Computed values

| Crystal | Case | Theory | Remark | Result |
|---|---|---|---|---|
| amorphous HfO2 with 6.7 F per nm² | Hf atom (bonded to 3 N and 5 C, and to F of the surface) of intact adsorbed HfCp(NMe2)3, coverage 0.84 per nm² | r²SCAN on r²SCAN+rVV10 geometries | one small patch, and a learned potential made the glass; the surface is metastable, as it has a lower form | Bader atomic charge q(Hf) in the electronic ground state 2.33 e; Bader charge on core-ionised Hf, counting the hole's positive charge 2.26 e; ΔN_Bader of the adsorbate (core-hole state minus ground state, overestimates charge transfer) 0.16 |
| antipolar orthorhombic (Pbca) HfO2 with Ti on 12.5% of the cation sites | clamped to the polar phase's (111) plane at 0% biaxial strain, in its own lowest orientation, one quasi-random Hf28Ti4O64 cell | DFT (LDA) | not checked against measurements | film energy relative to the polar orthorhombic phase (Pca2_1) film -15.1 meV per formula unit |
| H loss from cyclo[C(CHCH3)CHCHCHCH]* to the surface, giving cyclo[C(CHCH2)CHCHCHCH]* + H*, on Rh(100) | - | harmonic transition-state theory on rev-vdW-DF2 | this method missed its lab check on barriers | log₁₀ of the forward rate constant k_f (s⁻¹) at 200 °C 9.8; log₁₀ of the forward rate constant k_f (s⁻¹) at 300 °C 10.3; log₁₀ of the forward rate constant k_f (s⁻¹) at 400 °C 10.7; 300 °C reverse rate constant per site at unit coverages, log10(k/s⁻¹) 6.4; log10 of the probability of reaction per surface impingement from the gas at 300 °C 0.0 |
| (100) LiF surface | reaction Li* + F* + PEt3(g) → Li vacancy + LiF(PEt3)(g) at a top Li atom (originally bonded to 5 F), in-plane supercell area: 1.18 nm2 | HSE06-D3(BJ)//r²SCAN+rVV10 | not checked against measurements | energy change of the overall reaction per etched atom 3.37 eV |